Computed values

[r2SCAN on HSE06 geometries] 2H-AlN, B-for-Al substitution complexed with a N vacancy, charge +2, spin 1/2, about Cs symmetry, nucleus: N with 4 Al at 1.83 to 1.93 Å, 3.12 Å from the atom with the most spin, mean of 2 alike: ¹⁴N nuclear quadrupole coupling constant = 0.42 MHz, net unpaired spin inside the atomic Voronoi polyhedron = 0.029 electrons
[PBEsol ΔSCF on HSE06 geometries] amorphous HfO2 on amorphous InGaZnO4, O atom (bonded to 2 Ga at 1.88 to 2.06 Å, 1 In at 2.22 Å and 1 Zn at 2.29 Å; 4.7 Å from the defect's centre; 1.6 Å into the amorphous InGaZnO4 from the interface) at a Ga vacancy with added 2 H (charge -1; 4.0 Å into the amorphous InGaZnO4 from the interface) in a stack (remark: atoms' shifts narrowly missed their lab check; one small model of the interface; includes a wider rearrangement of the stack; the passivant doesn't stay bonded at the defect): O 1s core-level shift relative to the same atom in the defect-free structure = 0.52 eV, O 1s ΔBE, initial-state part (with defect minus without, same atom) = 0.78 eV, final-state term of ΔEB(O 1s) relative to the same atom in the defect-free model = -0.26 eV
[r2SCAN] amorphous In-Ga-Zn oxide (In:Ga:Zn = 2:1:2), Zn atom (bonded to 4 O; 3.82 Å from the defect) at an O vacancy holding two H (charge 0; as two H on metals; the missing O was bonded to 1 In, 1 Ga and 1 Zn; nearest metals Ga at 1.7 Å, Zn at 2.1 Å, In at 2.2 Å, Zn at 3.4 Å and Ga at 3.5 Å) (remark: such values missed their lab check; a learned potential made the glass; the sign means little, as η is near 1): ⁶⁷Zn NMR quadrupolar coupling parameter C_Q = -21.7 MHz, EFG asymmetry parameter η = 0.91
[DLPNO-CCSD(T)/CBS//B3LYP-D4 plus ωB97M-V/SMD solvation] the aqueous cleavage of the Ga-As bond of Ga(OH)2(H2O)-AsH2 (a cluster model of GaAs) by HCl, 3 further explicit waters, etchant at 1 mol/L, its parts already together, a path on which the metal first binds the new group (remark: this method missed its lab check; in ωB97M-V/SMD it lies below a neighboring minimum, so is no barrier from that side; includes the metal's uptake of water; the metal may hold too few waters): Gibbs free energy change from the isolated reactants to transition state 3 (gallium–arsenic bond scission) at 25 °C = -15.3 kJ mol⁻¹
[r2SCAN] cubic molybdenum silicide (Mo3Si) [Pm-3n], unsupported Ø 0.59 nm nanowire with [111] axial orientation, made, modeled as a periodic Mo12Si4 cell of 16 atoms (remark: not checked against measurements; magnetic here, unlike the bulk, perhaps spuriously): per-atom excess energy E_exc vs. bulk (0 K) = 1.856 eV/atom, excess energy normalized by the nominal surface area at 0 K = 3.02 J/m2
[r2SCAN ΔSCF on r2SCAN+rVV10 geometries] bare Ta(110), O atom (bonded to C, and to 3 Ta of the surface; one of 4 alike) of intact adsorbed Mo(CO)6, coverage 0.81 per nm² (remark: its lab check passed, but had no case like this): binding energy of the O 1s photoemission line (zero at the Fermi level, calibrated using one measured line) = 532.19 eV
[LAK on r2SCAN geometries] amorphous indium zinc oxide with an atomic In:Zn ratio of 1:5, O atom (bonded to 4 Zn; 2.59 Å from the defect) at an O vacancy holding one H (charge -1; as H on metal; the missing O was bonded to 4 Zn; nearest metals Zn at 1.7 Å, Zn at 1.8 Å, Zn at 1.9 Å, Zn at 2.1 Å and Zn at 3.2 Å) (remark: such values missed their lab check; a learned potential made the glass; it may ionize in a larger cell; metals trap two of the electrons, and in HSE06 such forms are almost never as stable as charge +1; the sign means little, as η is near 1): nuclear quadrupole coupling constant C_Q of ¹⁷O = -2.18 MHz
[r2SCAN] amorphous InGaZnO_x (In/Ga/Zn molar ratio 1/1/4), Zn atom (neighbours O at 1.95, 1.96 and 1.98 Å; nearest metal Zn at 2.72 Å; 1.78 Å from the defect) with the most spin in its sphere at an O vacancy (charge +1; the missing O was bonded to 4 Zn; nearest metals Zn at 1.8 Å, Zn at 2.1 Å, Zn at 3.1 Å, Zn at 3.2 Å and In at 3.4 Å) (remark: not checked against measurements; a learned potential made the glass; it may ionize in a larger cell; the isotropic part lacks core polarization; this form is never the stable one in HSE06): zinc-67 isotropic hyperfine constant = 276 MHz, principal value of A(⁶⁷Zn) with the smallest magnitude = 265 MHz, ⁶⁷Zn hyperfine tensor eigenvalue of second-largest magnitude = 269 MHz, ⁶⁷Zn hyperfine coupling Azz (largest-magnitude principal value) = 293 MHz
[RPBE ΔSCF on r2SCAN+rVV10 geometries] Mo(110), with half a layer of O in threefold hollows (2×1), Si atom (bonded to 4 O) of intact adsorbed Si(OEt)4, coverage 0.89 per nm² (remark: its lab check passed, but had no case like this; at best metastable, as a reacted form is lower): binding energy of the Si 2p3/2 photoemission line (zero at the Fermi level, calibrated using one measured line) = 102.89 eV
[optB86b-vdW] HfSSe(Se-Hf-S)/ZrS2, halfway between AbC AcB and AbC BaC, HfSSe on top and its atoms listed from the bottom, registry given bottom first, anions in caps, strained to a shared lattice constant a (remark: not checked against measurements; sensitive to the choice of valence shells): E_tot − E_tot(AbC AcB stacking) = 14.81 meV per unit cell, interlayer distance between facing atomic planes = 3.141 Å
[r2SCAN on HSE06 geometries] orthorhombic hafnium oxide (HfO2) [Pca2_1], Mg-for-Hf substitution complexed with a Sc-for-Hf substitution, charge 0, spin 1/2, about C1 symmetry, nucleus: Hf with 7 O at 2.03 to 2.26 Å, 4.61 Å from the atom with the most spin (remark: a lower, rearranged state exists; the electron may be partly the host's own): net unpaired spin inside the atomic Voronoi polyhedron = 0.001 electrons
[LDA] tetragonal (P42/nmc) Hf0.25Zr0.75O2:Ca with Ca at a cation-site fraction of 3.12% and compensating V_O at an O-site fraction of 1.56%, zero pressure, one Zr24Hf7CaO63 SQS (remark: the same calculation in r2SCAN+rVV10 missed its lab check): relative energy with respect to the ferroelectric Pca2_1 phase = 7.2 meV per formula unit